Relaxed structures from a DFT study of Ni at the Σ13 (431)[-111] symmetric tilt grain boundary in fcc Cu

They can include metastable forms and reference structures, such as a clean host or a free molecule. Learned potentials proposed many of the starting structures, and made any amorphous part.

A periodic cell (Cu203Ni), relaxed in r2SCAN with the first 30 atoms held:
204
Lattice="8.2576 5.2632 0 -2.0644 10.5264 0 0 0 24.3957" pbc="T T T"
Cu -0.011 1.46 0
Cu 4.099 2.841 0
Cu 1.796 4.2 0
Cu 4.048 5.269 0
Cu 2.053 6.723 0
Cu -0.03 8.105 0
Cu 6.164 8.105 0
Cu 3.86 9.463 0
Cu -0.081 10.531 0
Cu 6.112 10.532 0
Cu 4.118 11.986 0
Cu 5.925 14.727 0
Cu 0.014 5.767 1.167
Cu 6.208 5.767 1.167
Cu 2.079 11.029 1.167
Cu 2.089 2.034 1.319
Cu 4.154 7.297 1.319
Cu 6.218 12.56 1.319
Cu -0.046 3.351 1.593
Cu 2.018 8.614 1.593
Cu 4.084 13.877 1.593
Cu -0.046 3.351 22.803
Cu 2.018 8.614 22.803
Cu 4.084 13.877 22.803
Cu 2.089 2.034 23.076
Cu 4.154 7.297 23.076
Cu 6.218 12.56 23.076
Cu 0.014 5.767 23.229
Cu 6.208 5.767 23.229
Cu 2.079 11.029 23.229
Cu 4.133 4.71 2.215
Cu 0.005 9.973 2.216
Cu 6.197 9.972 2.215
Cu 0.051 0.907 2.394
Cu 2.116 6.172 2.394
Cu 4.18 11.435 2.394
Cu 0.013 7.606 2.753
Cu 6.207 7.606 2.752
Cu 2.078 12.87 2.753
Cu 2.033 3.765 3.069
Cu 4.096 9.028 3.07
Cu 6.161 14.29 3.07
Cu 0.02 5.158 3.515
Cu 6.213 5.157 3.516
Cu 2.085 10.422 3.517
Cu 2.087 1.347 3.805
Cu 4.151 6.611 3.805
Cu 6.215 11.872 3.805
Cu 0.004 2.74 4.137
Cu 2.067 8.004 4.139
Cu 4.132 13.265 4.145
Cu 4.121 4.146 4.566
Cu -0.008 9.409 4.567
Cu 6.184 9.408 4.566
Cu 0.017 0.316 4.864
Cu 2.081 5.581 4.864
Cu 4.145 10.843 4.866
Cu 0.014 6.997 5.214
Cu 6.209 6.997 5.214
Cu 2.08 12.261 5.216
Cu 2.06 3.148 5.568
Cu 4.124 8.413 5.572
Cu 6.188 13.673 5.569
Cu 0.003 4.555 5.935
Cu 6.197 4.555 5.937
Cu 2.069 9.821 5.94
Cu 4.137 5.995 6.262
Cu 0.011 11.258 6.264
Cu 6.201 11.255 6.261
Cu 0.014 2.138 6.627
Cu 2.078 7.402 6.629
Cu 4.143 12.66 6.644
Cu 4.125 3.552 6.984
Cu -0.004 8.814 6.987
Cu 6.188 8.816 6.987
Cu 2.06 4.969 7.331
Cu 4.125 10.239 7.34
Cu 6.192 15.496 7.332
Cu 0.016 6.399 7.636
Cu 6.212 6.4 7.636
Cu 2.091 11.667 7.645
Cu 2.072 2.547 8.054
Cu 4.134 7.813 8.059
Cu 6.193 13.069 8.054
Cu -0.013 3.942 8.393
Cu 2.057 9.206 8.398
Cu 4.122 14.461 8.392
Cu 4.125 5.389 8.681
Cu 0.003 10.655 8.684
Cu 6.177 10.66 8.686
Cu 0.043 1.519 9.12
Cu 2.105 6.78 9.121
Ni 4.166 12.052 9.114
Cu 4.134 2.936 9.435
Cu -0.004 8.202 9.438
Cu 6.188 8.203 9.44
Cu 2.027 4.374 9.801
Cu 4.096 9.662 9.808
Cu 6.159 14.906 9.798
Cu 0.013 5.837 9.999
Cu 6.209 5.837 9.998
Cu 2.099 11.11 10.006
Cu 2.12 1.925 10.584
Cu 4.18 7.192 10.582
Cu 6.234 12.451 10.557
Cu 4.11 13.776 10.845
Cu -0.019 3.246 10.868
Cu 2.047 8.513 10.865
Cu 4.124 4.773 11.028
Cu -0.002 10.035 11.028
Cu 6.197 10.032 11.031
Cu 4.376 11.578 12.031
Cu 0.26 1.054 12.118
Cu 2.329 6.325 12.126
Cu 2.074 3.802 12.192
Cu 6.274 5.246 12.214
Cu 0.082 5.254 12.216
Cu 0.021 7.679 12.157
Cu 6.216 7.677 12.171
Cu 4.134 9.062 12.195
Cu 2.135 10.517 12.22
Cu 2.089 12.946 12.159
Cu 6.2 14.318 12.184
Cu 4.101 4.743 13.361
Cu -0.036 10.004 13.361
Cu 6.157 10.004 13.362
Cu -0.04 3.204 13.503
Cu 2.02 8.468 13.505
Cu 4.087 13.715 13.492
Cu 2.094 1.893 13.764
Cu 4.155 7.159 13.775
Cu 6.213 12.412 13.76
Cu -0.031 5.805 14.424
Cu 6.165 5.809 14.421
Cu 2.035 11.068 14.427
Cu 1.992 4.344 14.583
Cu 4.053 9.606 14.588
Cu 6.115 14.865 14.577
Cu 4.099 2.909 14.941
Cu -0.035 8.17 14.942
Cu 6.164 8.172 14.946
Cu 0.016 1.487 15.262
Cu 2.077 6.752 15.266
Cu 4.143 12.015 15.267
Cu 4.088 5.361 15.709
Cu -0.043 10.621 15.709
Cu 6.152 10.623 15.71
Cu -0.038 3.906 15.999
Cu 2.023 9.168 16
Cu 4.088 14.434 15.994
Cu 2.048 2.515 16.324
Cu 4.11 7.779 16.329
Cu 6.175 13.042 16.325
Cu -0.005 6.376 16.765
Cu 6.188 6.376 16.765
Cu 2.059 11.64 16.766
Cu 2.033 4.94 17.059
Cu 4.097 10.204 17.06
Cu 6.161 15.466 17.056
Cu 4.101 3.527 17.407
Cu -0.029 8.789 17.408
Cu 6.165 8.79 17.409
Cu -0.004 2.113 17.762
Cu 2.06 7.376 17.765
Cu 4.125 12.642 17.764
Cu 4.117 5.97 18.13
Cu -0.012 11.233 18.13
Cu 6.182 11.234 18.131
Cu -0.017 4.531 18.459
Cu 6.177 4.532 18.458
Cu 2.048 9.794 18.46
Cu 2.043 3.125 18.821
Cu 4.107 8.389 18.823
Cu 6.172 13.652 18.823
Cu 0.001 6.977 19.182
Cu 6.195 6.977 19.181
Cu 2.066 12.241 19.181
Cu 0.003 0.298 19.527
Cu 2.067 5.561 19.529
Cu 4.132 10.826 19.529
Cu 4.107 4.129 19.829
Cu -0.022 9.392 19.83
Cu 6.171 9.392 19.83
Cu -0.006 2.722 20.256
Cu 2.058 7.986 20.258
Cu 4.123 13.249 20.258
Cu 2.077 1.33 20.59
Cu 4.141 6.593 20.59
Cu 6.206 11.857 20.591
Cu 0.01 5.143 20.881
Cu 6.204 5.143 20.881
Cu 2.075 10.406 20.881
Cu 2.025 3.752 21.32
Cu 4.089 9.016 21.321
Cu 6.154 14.279 21.321
Cu 0.008 7.596 21.64
Cu 6.202 7.596 21.64
Cu 2.072 12.859 21.64
Cu 0.048 0.897 22.004
Cu 2.113 6.16 22.005
Cu 4.176 11.423 22.005
Cu 4.126 4.697 22.183
Cu -0.003 9.96 22.184
Cu 6.19 9.96 22.184

A periodic cell (Cu203Ni), relaxed in r2SCAN with the first 30 atoms held:
204
Lattice="8.2576 5.2632 0 -2.0644 10.5264 0 0 0 24.3957" pbc="T T T"
Cu -0.011 1.46 0
Cu 4.099 2.841 0
Cu 1.796 4.2 0
Cu 4.048 5.269 0
Cu 2.053 6.723 0
Cu -0.03 8.105 0
Cu 6.164 8.105 0
Cu 3.86 9.463 0
Cu -0.081 10.531 0
Cu 6.112 10.532 0
Cu 4.118 11.986 0
Cu 5.925 14.727 0
Cu 0.014 5.767 1.167
Cu 6.208 5.767 1.167
Cu 2.079 11.029 1.167
Cu 2.089 2.034 1.319
Cu 4.154 7.297 1.319
Cu 6.218 12.56 1.319
Cu -0.046 3.351 1.593
Cu 2.018 8.614 1.593
Cu 4.084 13.877 1.593
Cu -0.046 3.351 22.803
Cu 2.018 8.614 22.803
Cu 4.084 13.877 22.803
Cu 2.089 2.034 23.076
Cu 4.154 7.297 23.076
Cu 6.218 12.56 23.076
Cu 0.014 5.767 23.229
Cu 6.208 5.767 23.229
Cu 2.079 11.029 23.229
Cu 4.133 4.71 2.215
Cu 0.005 9.973 2.216
Cu 6.197 9.974 2.215
Cu 0.051 0.908 2.395
Cu 2.116 6.171 2.394
Cu 4.18 11.434 2.394
Cu 0.013 7.607 2.753
Cu 6.207 7.607 2.753
Cu 2.077 12.869 2.754
Cu 2.033 3.764 3.071
Cu 4.097 9.028 3.069
Cu 6.162 14.291 3.071
Cu 0.02 5.158 3.516
Cu 6.213 5.158 3.516
Cu 2.084 10.421 3.517
Cu 2.086 1.347 3.806
Cu 4.151 6.61 3.805
Cu 6.215 11.874 3.805
Cu 0.003 2.741 4.139
Cu 2.068 8.004 4.139
Cu 4.132 13.267 4.139
Cu 4.121 4.146 4.567
Cu -0.009 9.409 4.568
Cu 6.185 9.409 4.566
Cu 0.016 0.317 4.865
Cu 2.081 5.58 4.864
Cu 4.145 10.843 4.864
Cu 0.015 6.998 5.215
Cu 6.209 6.997 5.214
Cu 2.079 12.26 5.216
Cu 2.06 3.147 5.573
Cu 4.124 8.412 5.569
Cu 6.188 13.675 5.572
Cu 0.003 4.556 5.936
Cu 6.197 4.556 5.938
Cu 2.067 9.819 5.939
Cu 4.137 5.995 6.263
Cu 0.008 11.257 6.264
Cu 6.201 11.257 6.263
Cu 0.014 2.138 6.63
Cu 2.078 7.403 6.628
Cu 4.141 12.664 6.629
Cu 4.125 3.552 6.987
Cu -0.005 8.816 6.991
Cu 6.188 8.814 6.986
Cu 2.059 4.97 7.331
Cu 4.123 10.233 7.334
Cu 6.19 15.498 7.336
Cu 0.018 6.403 7.638
Cu 6.215 6.403 7.639
Cu 2.083 11.664 7.64
Cu 2.069 2.544 8.065
Cu 4.133 7.811 8.058
Cu 6.198 13.073 8.059
Cu -0.012 3.943 8.389
Cu 6.183 3.942 8.395
Cu 2.052 9.208 8.399
Cu 4.124 5.392 8.683
Cu -0.005 10.66 8.688
Cu 6.186 10.653 8.684
Cu 0.05 1.52 9.136
Cu 2.104 6.782 9.123
Cu 4.167 12.045 9.126
Cu 4.119 2.94 9.442
Cu -0.007 8.207 9.449
Cu 6.189 8.203 9.441
Cu 2.029 4.371 9.797
Cu 4.085 9.643 9.808
Cu 6.155 14.905 9.807
Cu 0.014 5.837 9.999
Cu 6.207 5.839 10.002
Cu 2.068 11.111 10.007
Ni 2.12 1.937 10.556
Cu 4.176 7.19 10.589
Cu 6.243 12.453 10.589
Cu -0.007 3.258 10.855
Cu 2.041 8.509 10.874
Cu 4.11 13.78 10.867
Cu 4.123 4.777 11.029
Cu 6.189 10.037 11.031
Cu -0.004 10.06 11.031
Cu 0.266 1.065 12.038
Cu 2.328 6.319 12.146
Cu 4.389 11.587 12.121
Cu 2.077 12.941 12.133
Cu 2.073 3.786 12.177
Cu 0.084 5.251 12.216
Cu 6.271 5.26 12.22
Cu 0.023 7.683 12.166
Cu 6.221 7.687 12.158
Cu 4.137 9.066 12.196
Cu 2.141 10.518 12.219
Cu 6.2 14.333 12.195
Cu 4.096 4.738 13.361
Cu -0.037 10.001 13.361
Cu 6.166 10.007 13.364
Cu -0.038 3.192 13.495
Cu 2.026 8.472 13.51
Cu 4.082 13.729 13.498
Cu 2.093 1.884 13.743
Cu 4.163 7.156 13.769
Cu 6.22 12.423 13.769
Cu -0.026 5.808 14.422
Cu 6.166 5.803 14.429
Cu 2.035 11.065 14.428
Cu 1.988 4.34 14.572
Cu 4.059 9.606 14.587
Cu 6.117 14.865 14.59
Cu 4.097 2.905 14.941
Cu -0.03 8.172 14.946
Cu 6.167 8.171 14.941
Cu 0.018 1.487 15.265
Cu 2.082 6.75 15.263
Cu 4.144 12.015 15.264
Cu 4.088 5.356 15.708
Cu -0.041 10.623 15.708
Cu 6.155 10.624 15.71
Cu -0.038 3.906 15.993
Cu 2.027 9.168 16.002
Cu 4.088 14.429 16
Cu 2.049 2.515 16.317
Cu 4.114 7.777 16.326
Cu 6.175 13.041 16.33
Cu -0.003 6.376 16.764
Cu 6.19 6.375 16.767
Cu 2.061 11.639 16.766
Cu 2.033 4.938 17.055
Cu 4.1 10.203 17.06
Cu 6.162 15.466 17.06
Cu 4.1 3.525 17.408
Cu -0.028 8.79 17.409
Cu 6.167 8.79 17.407
Cu -0.001 2.114 17.763
Cu 2.062 7.375 17.764
Cu 4.126 12.639 17.766
Cu 4.118 5.969 18.13
Cu -0.01 11.234 18.129
Cu 6.183 11.233 18.132
Cu -0.015 4.531 18.457
Cu 6.177 4.53 18.46
Cu 2.049 9.794 18.46
Cu 2.044 3.125 18.82
Cu 4.109 8.387 18.822
Cu 6.173 13.651 18.824
Cu 0.003 6.977 19.181
Cu 6.196 6.977 19.181
Cu 2.067 12.24 19.182
Cu 0.004 0.299 19.529
Cu 2.068 5.561 19.528
Cu 4.132 10.824 19.53
Cu 4.107 4.128 19.83
Cu -0.021 9.392 19.83
Cu 6.172 9.391 19.83
Cu -0.005 2.723 20.256
Cu 2.059 7.985 20.257
Cu 4.123 13.249 20.259
Cu 2.078 1.33 20.59
Cu 4.142 6.592 20.59
Cu 6.206 11.856 20.591
Cu 0.011 5.143 20.88
Cu 6.204 5.143 20.881
Cu 2.075 10.406 20.881
Cu 2.026 3.752 21.32
Cu 4.09 9.015 21.32
Cu 6.154 14.279 21.321
Cu 0.008 7.595 21.639
Cu 6.202 7.595 21.64
Cu 2.073 12.858 21.64
Cu 0.048 0.897 22.004
Cu 2.113 6.16 22.004
Cu 4.177 11.422 22.005
Cu 4.126 4.696 22.184
Cu -0.004 9.96 22.184
Cu 6.191 9.959 22.184

A slab (Cu203Ni), relaxed in r2SCAN with the first 30 atoms held:
204
Lattice="8.2576 5.2632 0 -2.0644 10.5264 0 0 0 36.46" pbc="T T F"
Cu -0.029 3.389 15.951
Cu 2.035 8.652 15.951
Cu 4.101 13.914 15.951
Cu 2.105 2.071 16.213
Cu 4.17 7.334 16.213
Cu 6.234 12.597 16.213
Cu 0.033 5.803 16.358
Cu 6.226 5.803 16.358
Cu 2.098 11.066 16.358
Cu -0.005 1.479 17.526
Cu 4.051 5.285 17.508
Cu 2.059 6.742 17.526
Cu -0.078 10.548 17.508
Cu 6.115 10.548 17.508
Cu 4.125 12.004 17.526
Cu 4.105 2.859 17.551
Cu 1.799 4.215 17.596
Cu -0.025 8.122 17.551
Cu 6.169 8.122 17.551
Cu 3.864 9.479 17.596
Cu 5.928 14.742 17.596
Cu 0.005 5.762 18.693
Cu 6.199 5.762 18.693
Cu 2.071 11.025 18.693
Cu 2.086 2.026 18.859
Cu 4.151 7.29 18.859
Cu 6.215 12.553 18.859
Cu -0.052 3.346 19.14
Cu 2.012 8.609 19.14
Cu 4.077 13.871 19.14
Cu 4.184 4.809 6.503
Cu 0.055 10.073 6.515
Cu 6.246 10.071 6.507
Cu 0.027 3.396 6.803
Cu 2.095 8.655 6.804
Cu 4.161 13.928 6.806
Cu 2.079 1.963 7.114
Cu 4.147 7.235 7.099
Cu 6.211 12.499 7.106
Cu 0.026 5.818 7.402
Cu 6.223 5.819 7.399
Cu 2.081 11.078 7.415
Cu 2.083 4.387 7.726
Cu 4.144 9.655 7.729
Cu 6.22 14.921 7.739
Cu 4.138 2.949 8.065
Cu 0.008 8.216 8.075
Cu 6.203 8.207 8.067
Cu 0.018 1.528 8.413
Cu 2.073 6.796 8.41
Cu 4.137 12.062 8.408
Cu 4.135 5.414 8.819
Ni 0.004 10.673 8.807
Cu 6.198 10.676 8.822
Cu 0.022 3.981 9.162
Cu 6.216 3.986 9.163
Cu 2.071 9.255 9.16
Cu 2.079 2.567 9.515
Cu 4.14 7.846 9.516
Cu 6.208 13.106 9.521
Cu 0.029 6.423 9.847
Cu 6.225 6.424 9.847
Cu 2.084 11.684 9.844
Cu 2.087 5.003 10.208
Cu 4.146 10.27 10.208
Cu 6.226 15.536 10.205
Cu 4.145 3.58 10.531
Cu 6.208 8.844 10.533
Cu 0.015 8.852 10.529
Cu 0.023 2.168 10.913
Cu 2.086 7.433 10.909
Cu 4.149 12.693 10.909
Cu 0.029 11.279 11.237
Cu 4.159 6.023 11.251
Cu 6.221 11.286 11.253
Cu 0.025 4.593 11.59
Cu 6.221 4.594 11.588
Cu 2.089 9.857 11.591
Cu 2.077 3.181 11.97
Cu 4.14 8.448 11.973
Cu 6.206 13.711 11.972
Cu 0.033 7.028 12.296
Cu 6.226 7.028 12.299
Cu 2.096 12.289 12.297
Cu 0.042 0.354 12.669
Cu 2.106 5.616 12.669
Cu 4.169 10.879 12.671
Cu 4.143 4.177 12.953
Cu 0.014 9.441 12.953
Cu 6.206 9.441 12.954
Cu 0.02 2.779 13.398
Cu 2.084 8.042 13.398
Cu 4.148 13.304 13.398
Cu 2.109 1.382 13.711
Cu 4.173 6.646 13.716
Cu 6.237 11.91 13.716
Cu 0.048 5.196 14.01
Cu 6.241 5.195 14.01
Cu 2.112 10.458 14.01
Cu 2.053 3.799 14.466
Cu 4.117 9.062 14.469
Cu 6.182 14.326 14.467
Cu 0.03 7.641 14.772
Cu 6.224 7.641 14.773
Cu 2.095 12.904 14.772
Cu 0.076 0.946 15.132
Cu 2.14 6.209 15.132
Cu 4.204 11.472 15.132
Cu 4.162 4.747 15.293
Cu 0.033 10.011 15.293
Cu 6.226 10.011 15.293
Cu 4.114 4.694 19.724
Cu -0.014 9.957 19.724
Cu 6.179 9.957 19.724
Cu 0.04 0.892 19.914
Cu 2.105 6.155 19.914
Cu 4.169 11.419 19.914
Cu 0.002 7.591 20.292
Cu 6.195 7.591 20.292
Cu 2.067 12.854 20.293
Cu 2.022 3.751 20.602
Cu 4.085 9.015 20.602
Cu 6.15 14.278 20.602
Cu 0.004 5.144 21.045
Cu 6.197 5.144 21.045
Cu 2.068 10.408 21.045
Cu 2.072 1.325 21.339
Cu 4.136 6.588 21.339
Cu 6.201 11.851 21.34
Cu -0.01 2.721 21.667
Cu 2.054 7.985 21.667
Cu 4.119 13.248 21.667
Cu 4.11 4.128 22.088
Cu -0.019 9.391 22.088
Cu 6.175 9.391 22.088
Cu 0.004 0.299 22.385
Cu 2.068 5.562 22.385
Cu 4.133 10.826 22.385
Cu -0.003 6.974 22.758
Cu 6.19 6.974 22.758
Cu 2.062 12.238 22.758
Cu 2.047 3.13 23.09
Cu 4.111 8.393 23.089
Cu 6.176 13.656 23.09
Cu -0.01 4.54 23.464
Cu 6.183 4.54 23.465
Cu 2.054 9.803 23.465
Cu 4.122 5.967 23.801
Cu -0.007 11.23 23.801
Cu 6.186 11.23 23.801
Cu -0.009 2.119 24.142
Cu 2.055 7.382 24.143
Cu 4.12 12.645 24.143
Cu 4.113 3.531 24.515
Cu -0.016 8.795 24.514
Cu 6.178 8.795 24.515
Cu 2.053 4.953 24.848
Cu 4.117 10.216 24.848
Cu 6.181 15.479 24.848
Cu -0.011 6.368 25.208
Cu 6.183 6.368 25.208
Cu 2.054 11.631 25.208
Cu 2.047 2.519 25.556
Cu 4.112 7.782 25.556
Cu 6.176 13.045 25.556
Cu -0.018 3.935 25.914
Cu 6.175 3.935 25.914
Cu 2.046 9.199 25.914
Cu 4.111 5.358 26.257
Cu -0.018 10.622 26.256
Cu 6.175 10.622 26.257
Cu -0.011 1.515 26.605
Cu 2.053 6.778 26.605
Cu 4.117 12.041 26.605
Cu 4.106 2.929 26.952
Cu -0.023 8.192 26.952
Cu 6.171 8.193 26.952
Cu 2.045 4.339 27.289
Cu 4.109 9.602 27.289
Cu 6.173 14.866 27.289
Cu -0.036 5.762 27.641
Cu 6.157 5.762 27.641
Cu 2.028 11.025 27.641
Cu 2.031 1.886 28.056
Cu 4.096 7.149 28.056
Cu 6.16 12.412 28.056
Cu -0.034 3.298 28.392
Cu 2.03 8.561 28.392
Cu 4.095 13.824 28.392
Cu 4.103 4.742 28.735
Cu -0.026 10.005 28.735
Cu 6.167 10.005 28.735
Cu -0.018 0.906 29.056
Cu 2.047 6.17 29.057
Cu 4.111 11.433 29.056
Cu -0.025 7.585 29.364
Cu 6.168 7.585 29.363
Cu 2.039 12.848 29.363
Cu 2.046 3.752 29.655
Cu 4.11 9.015 29.654
Cu 6.175 14.278 29.655
Cu 0.01 5.157 29.958
Cu 6.203 5.157 29.958
Cu 2.074 10.42 29.958

A slab (Cu203Ni), relaxed in r2SCAN with the first 30 atoms held:
204
Lattice="8.2576 5.2632 0 -2.0644 10.5264 0 0 0 36.46" pbc="T T F"
Cu -0.029 3.389 15.951
Cu 2.035 8.652 15.951
Cu 4.101 13.914 15.951
Cu 2.105 2.071 16.213
Cu 4.17 7.334 16.213
Cu 6.234 12.597 16.213
Cu 0.033 5.803 16.358
Cu 6.226 5.803 16.358
Cu 2.098 11.066 16.358
Cu -0.005 1.479 17.526
Cu 4.051 5.285 17.508
Cu 2.059 6.742 17.526
Cu -0.078 10.548 17.508
Cu 6.115 10.548 17.508
Cu 4.125 12.004 17.526
Cu 4.105 2.859 17.551
Cu 1.799 4.215 17.596
Cu -0.025 8.122 17.551
Cu 6.169 8.122 17.551
Cu 3.864 9.479 17.596
Cu 5.928 14.742 17.596
Cu 0.005 5.762 18.693
Cu 6.199 5.762 18.693
Cu 2.071 11.025 18.693
Cu 2.086 2.026 18.859
Cu 4.151 7.29 18.859
Cu 6.215 12.553 18.859
Cu -0.052 3.346 19.14
Cu 2.012 8.609 19.14
Cu 4.077 13.871 19.14
Cu 4.168 4.813 6.499
Cu 0.039 10.076 6.499
Cu 6.232 10.076 6.499
Cu 0.012 3.403 6.796
Cu 2.077 8.666 6.796
Cu 4.141 13.929 6.796
Cu 2.067 1.976 7.095
Cu 4.132 7.239 7.095
Cu 6.196 12.503 7.095
Cu 0.013 5.823 7.393
Cu 6.207 5.823 7.393
Cu 2.078 11.086 7.392
Cu 2.068 4.395 7.723
Cu 4.132 9.658 7.723
Cu 6.197 14.921 7.724
Cu 4.124 2.95 8.06
Cu -0.005 8.213 8.06
Cu 6.188 8.213 8.06
Cu -0.003 1.539 8.404
Cu 2.062 6.803 8.404
Cu 4.126 12.066 8.404
Cu 4.123 5.418 8.816
Cu -0.006 10.681 8.816
Cu 6.187 10.681 8.816
Cu 0.01 3.99 9.157
Cu 6.204 3.99 9.157
Cu 2.075 9.253 9.157
Cu 2.071 2.585 9.513
Cu 4.136 7.848 9.514
Cu 6.2 13.111 9.514
Cu 0.022 6.427 9.843
Cu 6.215 6.427 9.843
Cu 2.086 11.69 9.843
Cu 2.079 5.011 10.207
Cu 4.144 10.274 10.207
Cu 6.208 15.537 10.207
Cu 4.138 3.584 10.53
Cu 0.01 8.847 10.53
Cu 6.203 8.847 10.53
Cu 0.017 2.172 10.908
Cu 2.082 7.435 10.908
Cu 4.146 12.698 10.908
Cu 4.153 6.025 11.25
Cu 0.024 11.289 11.25
Cu 6.217 11.289 11.25
Cu 0.02 4.596 11.588
Cu 6.213 4.596 11.588
Cu 2.085 9.859 11.588
Cu 2.072 3.186 11.971
Cu 4.137 8.449 11.971
Cu 6.201 13.713 11.971
Cu 0.03 7.029 12.297
Cu 6.223 7.029 12.297
Cu 2.094 12.293 12.297
Cu 0.038 0.355 12.669
Cu 2.103 5.618 12.668
Cu 4.167 10.881 12.669
Cu 4.139 4.179 12.952
Cu 0.011 9.443 12.953
Cu 6.204 9.442 12.952
Cu 0.017 2.779 13.398
Cu 2.082 8.043 13.397
Cu 4.146 13.306 13.397
Cu 2.107 1.385 13.715
Cu 4.171 6.647 13.715
Cu 6.235 11.911 13.715
Cu 0.046 5.196 14.009
Cu 6.239 5.196 14.009
Cu 2.11 10.459 14.009
Cu 2.052 3.801 14.466
Cu 4.115 9.064 14.466
Cu 6.18 14.327 14.466
Cu 0.03 7.641 14.771
Cu 6.223 7.641 14.771
Cu 2.094 12.904 14.771
Cu 0.074 0.946 15.131
Cu 2.139 6.21 15.131
Cu 4.203 11.473 15.131
Cu 4.161 4.748 15.293
Cu 0.032 10.011 15.293
Cu 6.225 10.011 15.293
Cu 4.114 4.694 19.724
Cu -0.016 9.959 19.725
Cu 6.178 9.958 19.724
Cu 0.039 0.894 19.916
Cu 2.104 6.157 19.915
Cu 4.168 11.42 19.914
Cu 0 7.593 20.292
Cu 6.194 7.592 20.292
Cu 2.065 12.855 20.293
Cu 2.019 3.752 20.602
Cu 4.084 9.016 20.601
Cu 6.148 14.279 20.603
Cu 0.001 5.147 21.045
Cu 6.195 5.146 21.045
Cu 2.066 10.409 21.044
Cu 2.07 1.327 21.342
Cu 4.134 6.59 21.339
Cu 6.198 11.854 21.34
Cu -0.013 2.724 21.667
Cu 2.051 7.988 21.666
Cu 4.115 13.25 21.668
Cu 4.106 4.129 22.089
Cu -0.022 9.394 22.09
Cu 6.171 9.394 22.088
Cu 0 0.303 22.386
Cu 2.064 5.565 22.385
Cu 4.128 10.828 22.384
Cu -0.007 6.98 22.76
Cu 6.186 6.977 22.758
Cu 2.056 12.239 22.759
Cu 2.042 3.132 23.091
Cu 4.106 8.396 23.088
Cu 6.171 13.66 23.091
Cu -0.015 4.544 23.464
Cu 6.181 4.543 23.466
Cu 2.05 9.807 23.462
Cu 4.117 5.97 23.801
Cu -0.013 11.231 23.809
Cu 6.18 11.233 23.8
Cu -0.014 2.124 24.142
Cu 2.049 7.387 24.143
Cu 4.111 12.647 24.143
Cu 4.108 3.533 24.515
Cu -0.021 8.807 24.52
Cu 6.171 8.798 24.514
Cu 2.048 4.954 24.848
Cu 4.109 10.218 24.847
Cu 6.186 15.486 24.852
Cu -0.017 6.373 25.206
Cu 6.18 6.372 25.207
Cu 2.038 11.629 25.21
Cu 2.043 2.51 25.558
Cu 4.105 7.786 25.555
Cu 6.171 13.049 25.553
Cu -0.023 3.937 25.912
Cu 6.173 3.939 25.913
Cu 2.031 9.208 25.913
Ni -0.025 10.626 26.248
Cu 4.108 5.362 26.256
Cu 6.169 10.626 26.255
Cu -0.007 1.512 26.601
Cu 2.048 6.782 26.603
Cu 4.111 12.045 26.602
Cu 4.104 2.932 26.949
Cu -0.027 8.208 26.944
Cu 6.168 8.195 26.95
Cu 2.042 4.341 27.284
Cu 4.101 9.604 27.285
Cu 6.179 14.874 27.281
Cu -0.039 5.77 27.637
Cu 6.158 5.767 27.64
Cu 2.013 11.026 27.63
Cu 2.027 1.88 28.036
Cu 4.093 7.15 28.055
Cu 6.157 12.419 28.053
Cu -0.038 3.301 28.386
Cu 2.027 8.561 28.387
Cu 4.095 13.83 28.388
Cu 4.101 4.743 28.733
Cu -0.03 10.008 28.707
Cu 6.163 10.011 28.73
Cu 4.1 11.434 29.046
Cu -0.019 0.913 29.057
Cu 2.043 6.17 29.052
Cu -0.029 7.592 29.361
Cu 6.166 7.591 29.362
Cu 2.032 12.847 29.354
Cu 2.041 3.747 29.644
Cu 4.105 9.019 29.65
Cu 6.177 14.287 29.65
Cu 0.006 5.16 29.953
Cu 6.203 5.163 29.955
Cu 2.061 10.419 29.95
